- rock salt MgO, Mg-site Hg, net spin 1 μB at charge +1 and 0 μB at charge 0: HISS (remark: such values missed their lab check) E_rel (q = +1, from the q = 0 geometry) 1.11 eV, HR factor, q = +1, starting at the q = 0 geometry 17, effective mode energy in charge state +1, one-dimensional +1/0 configuration coordinate 58 meV, E_rel (q = 0, from the q = +1 geometry) 1.28 eV, HR factor, q = 0, starting at the q = +1 geometry 19, effective mode energy in charge state 0, one-dimensional +1/0 configuration coordinate 62 meV
- InGaZnO4 (P2/m, #10), complex formed by a Zn-on-Ga antisite and a Ga vacancy, with its cations ordered, net spin 1 μB at charge -1 and 0 μB at charge -2: HISS (remark: one charge is never the lowest (negative U); the spin is unsure; the pair isn't bound at some charges; such values missed their lab check) E_rel (q = -1, from the q = -2 geometry) 1.75 eV, HR factor, q = -1, starting at the q = -2 geometry 74, effective mode energy in charge state -1, one-dimensional -1/-2 configuration coordinate 21 meV, E_rel (q = -2, from the q = -1 geometry) 1.65 eV, HR factor, q = -2, starting at the q = -1 geometry 76, effective mode energy in charge state -2, one-dimensional -1/-2 configuration coordinate 19 meV
- corundum (Al2O3), complex formed by O-site C and H in an interstitial position, net spin 1 μB at charge -2 and 0 μB at charge -3: DD-r2SCAN (remark: one charge is never the lowest (negative U); the pair isn't bound at some charges; such values missed their lab check) E_rel (q = -2, from the q = -3 geometry) 2.34 eV, HR factor, q = -2, starting at the q = -3 geometry 41, effective mode energy in charge state -2, one-dimensional -2/-3 configuration coordinate 52 meV, E_rel (q = -3, from the q = -2 geometry) 2.61 eV, HR factor, q = -3, starting at the q = -2 geometry 47, effective mode energy in charge state -3, one-dimensional -2/-3 configuration coordinate 51 meV
- 4H-SiC (P63mc), Zn on Si's site, on the hexagonal site of Si, net spin 1 μB at charge -1 and 0 μB at charge -2: HSE (remark: such values missed their lab check) E_rel (q = -1, from the q = -2 geometry) 0.34 eV, HR factor, q = -1, starting at the q = -2 geometry 6.2, effective mode energy in charge state -1, one-dimensional -1/-2 configuration coordinate 45 meV, E_rel (q = -2, from the q = -1 geometry) 0.41 eV, HR factor, q = -2, starting at the q = -1 geometry 6.7, effective mode energy in charge state -2, one-dimensional -1/-2 configuration coordinate 53 meV
- wurtzite ZnO, O-site P, net spin 0 μB at charge +5 and 1 μB at charge +4, in a metastable form at charge +5: r²SCAN (remark: it has rearranged away from the named sites; the same atoms are lower as another defect; one charge is never the lowest (negative U); an unsure charge correction; such values missed their lab check) E_rel (q = +5, from the q = +4 geometry) 1.12 eV, HR factor, q = +5, starting at the q = +4 geometry 69, effective mode energy in charge state +5, one-dimensional +5/+4 configuration coordinate 14 meV, effective mode energy in charge state +4, one-dimensional +5/+4 configuration coordinate 15 meV
- m-HfO2, complex formed by Hf-site Nb and Hf-site Si, net spin 2 μB at charge -1 and 1 μB at charge -2, in a metastable form at charge -2: DD-r2SCAN (remark: from an extrapolated curve; such values missed their lab check) E_rel (q = -2, from the q = -1 geometry) 0.78 eV, HR factor, q = -2, starting at the q = -1 geometry 22